First-principles data

Q: What does optB88-vdW//rev-vdW-DF2 give for the reaction NiCp(NO)* → Ni(Cp)* + NO* on Si-terminated NiSi2(111) precovered with 15.6 Ni per nm² (periodic surface cell of 1.15 square nanometres) (remark: the same calculation in rev-vdW-DF2 missed its lab check on clean surfaces' barriers)?
A: The activation barrier from the adsorbed reactant is 0.88 eV and the energy of the transition state relative to the gas-phase reactant is -1.57 eV.

Task: estimate the RPBE//rev-vdW-DF2 result for Hf(HI)NI₃(a) → HfNI₃(a) + HI(a), HfN(100), Hf/N termination (remark: freeing the products takes more than this barrier; only an estimate, as no saddle converged; a reactant or product has no intact minimum).
Answer: activation barrier from the adsorbed reactant 0.08 eV

Task: estimate the optB88-vdW//rev-vdW-DF2 result for the reaction Rh(acac)(cod)* → Rh(CH3C(O)CHC(CH2)O)(cod)* + H* on Rh(211) precovered with 7.9 NH per nm² (1.78 nm² cell, acac: acetylacetonate, cod: 1,5-cyclooctadiene) (remark: the same calculation in rev-vdW-DF2 missed its lab check on clean surfaces' barriers).
Answer: activation barrier from the adsorbed reactant 1.20 eV

Task: estimate the r2SCAN+rVV10//rev-vdW-DF2 result for the dissociation of adsorbed HCHO into adsorbed HCO and H on CH₂CHCH₂-precovered Ir(111) (2.9 CH₂CHCH₂ per nm²) (periodic surface cell of 1.03 square nanometres) (remark: the same calculation in rev-vdW-DF2 missed its lab check on clean surfaces' barriers; the saddle is mainly another motion than the bond's breaking).
Answer: activation barrier from the adsorbed reactant 0.10 eV and reverse activation barrier from the separately adsorbed products 0.84 eV

Q: What does RPBE//rev-vdW-DF2 give for the reaction HCHO* → CH₂* + O* on Ru(0001) precovered with 1.3 COD per nm² (1.59 nm² cell, cod: 1,5-cyclooctadiene)?
A: The activation barrier from the adsorbed reactant is 0.87 eV and the reverse activation barrier from the separately adsorbed products is 1.76 eV.

Task: estimate the rev-vdW-DF2 result for SiCl₄(ads) → SiCl₃(ads) + Cl(ads) on TaSi₂(10-12) (Si termination, F precoverage 15.7 nm⁻²) (periodic surface cell of 1.53 square nanometres) (remark: this method missed its lab check on clean surfaces' barriers; the surface itself rearranges; the layer rearranges into a lower form than its reference; the layer has a lower arrangement that the search missed; the barrier may be far too high, as the path may not begin at the reactant's lowest pose; counts from the reactant's rearranged layer; the top may be too high, as its layer is in a higher form than the reactant's; the search may have missed a lower arrangement of the layer; may include a further rebuilding of the surface).
Answer: activation barrier from the adsorbed reactant 2.07 eV

Task: estimate the r2SCAN+rVV10//rev-vdW-DF2 result for the H-loss step Si₃H₈* → SiH₃SiHSiH₃* + H* on the ScSi(010) slab (Sc/Si-terminated, bulk cell edges c < a < b) (remark: the same calculation in rev-vdW-DF2 missed its lab check; it probably has a faster way to split).
Answer: activation barrier from the adsorbed reactant 0.55 eV and energy of the transition state relative to the gas-phase reactant -1.82 eV

Q: What does rev-vdW-DF2 give for *Al(Me-amd)Cl → *AlCl + *Me-amd on RuAl(110) (Al/Ru termination) (Me-amd: N,N'-dimethylacetamidinate) (remark: this method missed its lab check)?
A: The activation barrier from the adsorbed reactant is 0.12 eV.

Q: What does RPBE//rev-vdW-DF2 give for the reaction RhCl3* → RhCl2* + Cl* on Si-terminated MnP-type RhSi(011) (axes b < a < c) precovered with 7.6 CH3 per nm² (periodic surface cell of 1.58 square nanometres) (remark: the layer rearranges into a higher form than its reference, and a lower one may exist; the search may have missed a lower arrangement of the layer; the reactant is unbound in this method, so this means little)?
A: The activation barrier from the adsorbed reactant is 0.12 eV.

Q: What does r2SCAN+rVV10//rev-vdW-DF2 give for the reaction Cu(hfac)(vtms)* → Cu(CF3C(O)CC(CF3)O)(vtms)* + H* on Al-terminated θ-CuAl2(001) precovered with 1.6 hfac per nm² (1.83 nm² cell, hfac: hexafluoroacetylacetonate, vtms: vinyltrimethylsilane, SiC5H12) (remark: the same calculation in rev-vdW-DF2 missed its lab check on clean surfaces' barriers; the surface itself rearranges; the layer rearranges into a higher form than its reference, and a lower one may exist)?
A: The activation barrier from the adsorbed reactant is 2.38 eV and the energy of the transition state relative to the gas-phase reactant is -0.52 eV.

Task: estimate the optB88-vdW//rev-vdW-DF2 result for the reaction HCN* → CN* + H* on Pt(111) (remark: the same calculation in rev-vdW-DF2 missed its lab check).
Answer: activation barrier from the adsorbed reactant 1.08 eV and energy of the transition state relative to the gas-phase reactant 0.01 eV

Task: estimate the RPBE//rev-vdW-DF2 result for the reaction Ni(tmeda)Cl2* → Ni(tmeda)Cl* + Cl* on Ni/Si-terminated NiSi(111) precovered with 5.2 CH3 per nm² (1.54 nm² cell, tmeda: tetramethylethylenediamine) (remark: DFT didn't follow the whole path; may be bound too weakly, as this method favours another spin; the reactant is unbound in this method, so this means little).
Answer: activation barrier from the adsorbed reactant 1.56 eV

Task: estimate the optB88-vdW//rev-vdW-DF2 result for the reaction SiI₂N(CH₃)₂* → N(CH₃)₂* + SiI₂* on Mo/Si-terminated tetragonal MoSi₂(110) (remark: the same calculation in rev-vdW-DF2 missed its lab check; an adsorbate has partly split; the barrier may be far too high, as the path may not begin at the reactant's lowest pose).
Answer: activation barrier from the adsorbed reactant 1.22 eV

Q: What does r2SCAN+rVV10//rev-vdW-DF2 give for the H-transfer step from adsorbed CH₃NC(CH₃)O to the Cu(111) surface, CH₃NC(CH₃)O* → CH₃C(O)NCH₂* + H* (remark: the same calculation in rev-vdW-DF2 missed its lab check)?
A: The activation barrier from the adsorbed reactant is 1.34 eV.

Q: What does rev-vdW-DF2 give for the reaction SiH3Cl* → SiH3* + Cl* on Ru/Si-terminated CsCl-type RuSi(110) precovered with 13.4 O per nm² (0.97 nm² cell) (remark: this method missed its lab check on clean surfaces' barriers; the surface itself rearranges; the layer rearranges into a lower form than its reference; it may split as it lands; the layer has a lower arrangement that the search missed; the barrier may be too high, as the path starts above the reactants' lowest state; counts from the reactant's rearranged layer; the top may be too high, as its layer is in a higher form than the reactant's; may include a further rebuilding of the surface)?
A: The activation barrier from the adsorbed reactant is 2.56 eV.

Task: estimate the RPBE//rev-vdW-DF2 result for the reaction CO2* → CO* + O* on Si-terminated Mo3Si(110) precovered with 17.0 O per nm² (1.35 nm² cell) (remark: the surface itself rearranges; the layer rearranges into a lower form than its reference; an adsorbed state may be short-lived; the layer has a lower arrangement that the search missed; counts from the reactant's rearranged layer; the top may be too high, as its layer is in a higher form than the reactant's; the search may have missed a lower arrangement of the layer; may include a further rebuilding of the surface).
Answer: activation barrier from the adsorbed reactant 2.25 eV

Task: estimate the rev-vdW-DF2 result for Si₃H₈* → SiH₃SiH₂SiH₂* + H* on Si-precovered Co/Si-terminated CoSi(100) (13.7 Si/nm²) (periodic surface cell of 1.17 square nanometres) (remark: this method missed its lab check on clean surfaces' barriers).
Answer: activation barrier from the adsorbed reactant 0.65 eV, reverse activation barrier from the separately adsorbed products 1.69 eV and energy of the transition state relative to the gas-phase reactant 0.07 eV

Q: What does rev-vdW-DF2 give for the reaction TiF4* → TiF3* + F* on Al-terminated Al3Ti(110) precovered with 17.1 Al per nm² (1.4 nm² cell) (remark: this method missed its lab check on clean surfaces' barriers; a structure isn't fully relaxed; DFT didn't follow the whole path)?
A: The activation barrier from the adsorbed reactant is 0.07 eV and the energy of the transition state relative to the gas-phase reactant is -0.33 eV.

Q: What does rev-vdW-DF2 give for the elementary step N₂* → 2 N* on Ti₅Si₃(0001) with mixed Si/Ti termination (remark: this method missed its lab check; the program warned about an electronic state)?
A: The activation barrier from the adsorbed reactant is 0.70 eV and the energy of the transition state relative to the gas-phase reactant is -1.78 eV.

Task: estimate the rev-vdW-DF2 result for the splitting of SiBrCH₃* into CH₃* and SiBr* on the Mo₅Si₃(110) surface with silicon as the outermost layer (remark: this method missed its lab check).
Answer: activation barrier from the adsorbed reactant 1.58 eV

Task: estimate the rev-vdW-DF2 result for AlF₂I* → AlF₂* + I* on the Al-terminated NiAl(100) surface (remark: this method missed its lab check).
Answer: activation barrier from the adsorbed reactant 0.14 eV and energy of the transition state relative to the gas-phase reactant -2.77 eV

Q: What does RPBE//rev-vdW-DF2 give for the reaction Mo(PhMe)2* → Mo(PhMe)* + PhMe* on Mo(110) precovered with 9.1 H per nm² (periodic surface cell of 1.75 square nanometres) (remark: the path may rise further; only an estimate, as no saddle converged; the reactant is unbound in this method, so this means little)?
A: The activation barrier from the adsorbed reactant is 0.69 eV.

Q: What does RPBE//rev-vdW-DF2 give for the decomposition of adsorbed Mo(NH₃)(PF₃)₄ to adsorbed Mo(NH₃)(PF₃)₃ and PF₃ over the Mo/N-terminated (001) surface of β-Mo₂N (remark: only an estimate, as no saddle converged)?
A: The activation barrier from the adsorbed reactant is 0.62 eV.

Q: What does optB88-vdW//rev-vdW-DF2 give for the surface reaction cyclo[CH(SiI)CHCHCHCH]* → cyclo[CH(Si)CHCHCHCH]* + I* over the Si-terminated (021) facet of C49-phase TiSi₂ (axes a < c < b) (remark: the same calculation in rev-vdW-DF2 missed its lab check; the barrier may be too low, as DFT didn't follow the whole path)?
A: The activation barrier from the adsorbed reactant is 0.42 eV.